Q: What does ωB97X-D3(BJ) give for the reactant complex of the gas-phase silylation CoCl2 + SiH2Cl2 → Co(SiHCl2)Cl + HCl (quartet)?
A: The Co-Cl bond length (bond that breaks during the reaction) is 2.16 Å, the MBO of the Co–Cl bond that breaks in the reaction is 0.92, the H-Si bond length (bond that breaks during the reaction) is 1.47 Å, the MBO of the H–Si bond that breaks in the reaction is 0.95, the r_Co–Si (bond formed during the reaction) is 3.54 Å and the cobalt-silicon bond order from Mayer analysis for the bond that the reaction forms is 0.00.